Computed values

non-crystalline InGaZnO4, 13 O atoms (those within 4 Å of the defect) at an O vacancy holding one H (charge +1; as H on metal; the missing O was bonded to 2 In and 1 Zn; nearest metals In at 2.0 Å, In at 2.2 Å, Zn at 2.6 Å, Ga at 3.4 Å and Ga at 3.6 Å) by DFT-r2SCAN (remark: not checked against measurements; a learned potential made the glass; includes a lasting rearrangement of the glass; without the cell's charged background, about 0.2 eV higher per unit of positive charge) -> mean O 1s binding energy shift in the initial-state approximation, relative to the same atoms without the defect 0.09 eV
Σ59 (553)[1-10] symmetric tilt grain boundary in fluorite NiSi2 by DFT-PBEsol (remark: not checked against measurements) -> work of separation per unit area 1.65 J/m2
cubic diamond (C), Ni_{C}, most stable configuration of each charge state by DFT-r2SCAN -> relaxation volume (charge state -1, electron reservoir at the VBM) 9.0 Å³, relaxation volume (charge state -1, electron reservoir at the CBM) 8.1 Å³, change in formation energy per unit tensile biaxial strain in the (001) plane for charge state -1 with the Fermi level at the valence band maximum -450 meV/%, dE_f/dε (uniaxial stress ∥ [110], tensile ε > 0, q = -1, EF = E_VBM) -222 meV/%
dissociative electron capture by Hf(OH) to form Hf + OH⁻ in the gas phase by r2SCAN-D4//ωB97X-D3(BJ) (remark: not checked against measurements; an atom's spin-orbit lowering may be too small) -> thermodynamic energy threshold E_thr at 0 K 4.01 eV
antipolar Pbca ZrO2 co-doped with 6.25% Al and 3.12% Ge on the cation sublattice and charge-compensated by 1.56% vacancies on the O sublattice, zero external stress, random alloy modelled by one Zr29Al2GeO63 SQS by DFT (LDA) (remark: not checked against measurements; the polar phase is strongly distorted) -> total energy relative to the ferroelectric orthorhombic phase (Pca21) 17.8 meV per formula unit
amorphous Ga-Zn oxide (Ga:Zn = 2:1), O atom (bonded to 2 Ga and 1 Zn; 2.85 Å from the defect) (the higher in coupling of 2 such) at an O vacancy holding two H (charge 0; as two H on metals; the missing O was bonded to 3 Ga; nearest metals Ga at 1.6 Å, Ga at 2.2 Å, Ga at 3.1 Å, Zn at 3.2 Å and Ga at 3.3 Å) by HSE06 on r2SCAN geometries (remark: such values missed their lab check; a learned potential made the glass) -> ¹⁷O quadrupole coupling constant (C_Q) 5.56 MHz
cleavage of Pt(CH2)(CH3)(CO)2* into Pt(CH3)(CO)2* and CH2* on PtSi(011) terminated by Si (axis convention b < a < c) by RPBE//rev-vdW-DF2 -> forward activation barrier from the adsorbed reactant 0.45 eV
amorphous oxide with a metal composition of In:Ga:Zn = 4:2:3, In atom (neighbours O at 2.05, 2.10, 2.14, 2.14 and 2.29 Å; nearest metal Ga at 2.95 Å; 4.74 Å from the defect) at an O vacancy (charge +1; the missing O was bonded to 1 In, 1 Ga and 2 Zn; nearest metals Ga at 1.7 Å, Zn at 2.1 Å, Zn at 2.2 Å, In at 2.4 Å and Zn at 3.5 Å) by LAK on r2SCAN geometries (remark: not checked against measurements; a learned potential made the glass; the isotropic part lacks core polarization; this form is never the stable one in HSE06) -> isotropic hyperfine interaction with the indium-115 nucleus 96.0 MHz, ¹¹⁵In hyperfine interaction along the principal axis of weakest coupling 93.0 MHz, ¹¹⁵In A-tensor principal value (middle by absolute value) 93.0 MHz, principal ¹¹⁵In hyperfine coupling constant of greatest magnitude 102 MHz
gas-phase dissociative ionization e⁻ + Zr(OiPr)3 → Zr(OiPr)2 + OiPr⁺ (rearranged) + 2 e⁻ by PBE0-D3(BJ)//ωB97X-D3(BJ) (remark: not checked against measurements; a ground state's spin is unsure) -> thermodynamic energy threshold E_thr at 0 K 10.78 eV
RuO(CH3)F3 on Ru(0001) by RPBE//rev-vdW-DF2 (remark: the same calculation in rev-vdW-DF2 missed its lab check) -> energy of formation from Ru(s), CH4(g), HF(g), H2O(g) and H2(g) 2.27 eV
SiO2-capped Si0.75Ge0.25(001) pseudomorphically strained to silicon, O atom (bonded to 2 Si at 1.62 to 1.67 Å with an angle of 129°; 5.1 Å from the defect's centre; 0.8 Å into the amorphous SiO2 from the interface) at interstitial H (charge -1; 0.7 Å into the amorphous SiO2 from the interface) in a stack by PBEsol ΔSCF on HSE06 geometries (remark: atoms' shifts narrowly missed their lab check; one small model of the interface; the alloy is an ordered stand-in) -> ΔEB(O 1s) referenced to the average line position inside the a-SiO2 layer without the defect -1.48 eV, O 1s ΔBE (initial-state part, ref. mean BE inside a-SiO2 without the defect) -0.46 eV, final-state contribution to the O 1s core-level shift relative to the mean line inside defect-free amorphous SiO2 -1.02 eV
Au ad-cluster of 2 atoms on a freestanding MoS2 sheet one layer thick, lacking one in 16 of its top S atoms, most stable configuration found, no reaction with the surface by r2SCAN+rVV10 (remark: this method missed its lab check; each separated part has a vacancy of its own) -> binding energy per atom relative to isolated adatoms (positive = bound) -0.42 eV, energy cost of splitting off one atom as an isolated adatom -0.84 eV
a shorted capacitor of tetragonal (P4mm) PbZr0.5Ti0.5O3 (001) between NiO2-ended LaNiO3(001) electrodes, 17 cation planes thick, ending in PbO, ordered alloy, cubic perovskite LaNiO3 strained to fit the film, abrupt single-domain model by PBEsol on r2SCAN+rVV10 geometries (remark: not checked against measurements; the electrode is strained by up to 5.1%; sensitive to spin; carriers spilled into the film in r2SCAN+rVV10, so barriers and fields reflect a pinned band edge, not the interface) -> out-of-plane electric field in the film (negative when opposite to the polarization) -3.2 MV/cm
isolated system of one neutral niobium atom and one neutral indium atom, lowest-energy state found, separate α and β spatial orbitals by scalar-relativistic r2SCAN -> ⟨S²⟩ at 1.4 Å 2.10, ⟨S²⟩ at 1.5 Å 2.10, ⟨S²⟩ at 1.6 Å 6.06, ⟨S²⟩ at 1.8 Å 2.05, ⟨S²⟩ at 2 Å 12.01, ⟨S²⟩ at 2.2 Å 12.01
OAc⁺ (isomerized) + Mg + 2e⁻ channel in electron-impact ionization of gas-phase Mg(OAc) by CCSD(T)//ωB97X-D3(BJ) (remark: not checked against measurements) -> thermodynamic energy threshold E_thr at 0 K 11.36 eV
Si22C22O33H66 supercell representing low-k OSG (SiCOH) with one terminal methyl per Si, reaction Si-O + HCl → Si-Cl + H-O of one molecule with one Si-O bond, at one 1.64 Å bond picked for a low transition state, with the attacked Si bonded to O at 1.61, O at 1.64, O at 1.64 and C at 1.84 Å, and the leaving O to 2 Si at an angle of 127° to the bond by PBE0-D3(BJ) on r2SCAN+rVV10 geometries (remark: not checked against measurements; the glass is a bond-switching model) -> reactant complex energy with respect to the isolated molecule and the empty glass -0.48 eV
pristine AlN(10-10), etch step *AlCl + HCl(g) → *AlCl-Cl + H (on 1 N) (HCl splitting its H-Cl bond; once the site has reacted with 1 HCl), lateral cell size: 0.93 nm² by r2SCAN+rVV10 -> change in zero-point energy upon adsorption, before reaction 0.03 eV
gas-phase ion-pair formation e⁻ + MoCp(CO)2(NO) → MoCp(CO)(NO)⁻ + CO⁺ + e⁻ by B2GP-PLYP-D3(BJ)//ωB97X-D3(BJ) (remark: not checked against measurements; spin-contaminated) -> thermodynamic energy threshold E_thr at 0 K 15.30 eV
otherwise H-saturated Si(001)(2×1), reaction GeCl4(g) → GeCl3* + Cl* (dissociative adsorption) at neighbouring atoms of two dimers in one row (bare Ge and bare Ge), 2.36 nm² simulation cell by transition-state theory on r2SCAN+rVV10 (remark: this method missed its lab check on barriers; a lower path may exist) -> decadic logarithm of the rate per available site in 1/s, from the gas phase over the barrier, at 1 Torr and 400 °C 2.6, decadic logarithm of the rate per available site in 1/s, from the gas phase over the barrier, at 1 Torr and 600 °C 2.5, decadic logarithm of the rate per available site in 1/s, from the gas phase over the barrier, at 1 Torr and 800 °C 2.5, decadic logarithm of the rate per available site in 1/s, from the gas phase over the barrier, at 1 Torr and 1000 °C 2.5, log10 of the rate coefficient in s⁻¹ for crossing the barrier out of the adsorbed state at 400 °C 11.1, log10 of the rate coefficient in s⁻¹ for crossing the barrier out of the adsorbed state at 600 °C 11.4
the gas-phase dissociation NiF → Ni + F by B2GP-PLYP-D3(BJ)//ωB97X-D3(BJ) (remark: not checked against measurements) -> bond dissociation energy (BDE) at 0 K 4.33 eV
bare Mo(110) surface, reaction [C6H17N2Si]* + Ru(EtCp)2 → EtCp* + [C6H17N2Si]Ru(EtCp)* (Ru(EtCp)2 = bis(ethylcyclopentadienyl)ruthenium) at a full inhibitor layer of bis(dimethylamino)dimethylsilane (bound by SiMe2(NMe2)2 → SiC6H17N2* + ½ H2; 2.0 per nm²), 1.54 nm² periodic slab model by optB88-vdW//r2SCAN+rVV10 (remark: not checked against measurements; from a constrained structure, not a true saddle) -> saddle-point energy relative to the isolated reactants 4.38 eV, barrier height measured from the adsorbed state 5.38 eV
Al/Ni-terminated NiAl(110) with adsorbed Al(CH3)F by rev-vdW-DF2 (remark: this method missed its lab check) -> E_f (vs. Al(s), CH4(g), HF(g), H2(g)) -2.09 eV
aqueous reaction C2H10O3Si3 (SMILES C[Si]1(C)O[SiH2]O[SiH2]O1) + H2O → Si(OH)(CH3)2(OSiH2OSiH2OH), non-ionized species at 1 mol·L⁻¹ in pure water, solvent not modeled explicitly by LC-ωPBE-D3(BJ)/SMD//B3LYP-D4 (remark: checked against only a few measurements) -> Gibbs free energy of reaction at 25 °C 14.8 kJ/mol
clean monoclinic HfO2(-111), ordered monolayer of the phosphonic acid C11H23O3P (R-PO(OH)2 → RPO3H* + H*, R = undec-10-enyl, H* on a surface anion) by BEEF-vdW on rev-vdW-DF2 geometries (remark: this kind of calculation missed its lab check; at one density or more, a proton has passed between the heads, so the equation gives their average form; at one density or more, protons moved, so the layer isn't quite the equation's product) -> surface coverage giving the lowest energy per molecule, out of 2.29 and 4.58 2.29 molecules/nm²
the second transition state in the aqueous cleavage of the Ge-Si bond of GeH2(SiH3)-SiH3 (a cluster model of SiGe) by water (helped by NH3), 3 further explicit waters, etchant at 1 mol/L, direct path with no adduct; at this point: H transfer by B3LYP-D4/C-PCM -> d(Ge–Si) for the bond to the leaving group 4.169 Å, modulus of the imaginary frequency ωi 1158 1/cm
calcium- and titanium-codoped wurtzite AlN, with 16.7% and 16.7% of cation sites occupied, respectively, (0001) film, εxx = εyy = +3%, single SQS cell (Al32Ca8Ti8N48) by HSE06 on r2SCAN+rVV10 geometries (remark: this method missed its lab check) -> calculated bandgap energy (counting any defect levels) 2.49 eV
Mo(NH3)Cl5* → Mo(NH3)Cl4* + Cl* on the Mo/N-terminated β-Mo2N(001) surface by optB88-vdW//rev-vdW-DF2 (remark: this method puts whole depositions too far uphill) -> reaction energy with each species adsorbed separately -2.57 eV
amorphous In-Ga-Zn oxide (In:Ga:Zn = 2:2:1), O atom (bonded to 2 In and 1 Ga at 1.83 to 2.22 Å), defect-free, quenched sample 3 by r2SCAN with semicore states (remark: such values missed their lab check; a learned potential made the glass) -> ¹⁷O quadrupole coupling constant (C_Q) 3.87 MHz
rock-salt MgO, Cd_{Mg}, most stable configuration of each charge state by DFT-HSE06 (remark: not checked against measurements) -> relaxation volume (charge state +1, electron reservoir at the VBM) 8.4 Å³, relaxation volume (charge state +1, electron reservoir at the CBM) 18.7 Å³
gas-phase reaction Ga(NHMe)3 → GaH(NHMe)2 + HN=CH2 by CCSD(T)//PBE0-D3(BJ) (remark: not checked against measurements) -> HTS − H_reactants at 298 K, single step 198.0 kJ/mol
Hf0.5Zr0.5O2:(Nb,N) in the polar Pca2₁ phase, 6.25% cation-site Nb and 3.12% anion-site N, zero external stress, random alloy modelled by one Hf15Zr15Nb2O62N2 SQS by DFT-HSE06 (remark: not checked against measurements) -> a lattice parameter 5.258 Å, lattice constant b 5.035 Å, c-axis length 5.069 Å
wurtzite GaN, O_{i}, charge -1, spin 1/2, about Cs symmetry, nucleus: Ga with 5 N at 1.97 to 2.27 Å, 2.27 Å from the atom with the most spin by DD-PBE0 on HSE06 geometries (remark: this charge is never the stable one) -> nuclear quadrupole coupling constant (NQCC) of gallium-69 11.3 MHz, Voronoi spin population of the atom 0.007 electrons